Simulation summary

N-decorated O vacancy near the interface of amorphous HfO$_{2}$ on amorphous SiO$_{2}$, in the amorphous HfO$_{2}$, 1.2 Å away from interface 1
functional: HSE06 hybrid DFT
remark: one site in one model; a metastable level; a nearby site is lower; a lower state of another sort isn't counted; includes a wider rearrangement of the stack; an unsure charge correction; this method missed its lab check
+4/+3 CTL referenced to the VBM of amorphous HfO$_{2}$: 1.71 eV

missing O atom near the interface of amorphous HfO$_{2}$ with amorphous Al$_{2}$O$_{3}$, a-Al$_{2}$O$_{3}$ side, 0.9 Å from interface 1, local coordination 2 Al + 1 Hf
functional: TASK
remark: one site in one model; a lower structure may be missing; the same calculation in HSE06 missed its lab check
+2/0 CTL referenced to the VBM of amorphous HfO$_{2}$: 3.28 eV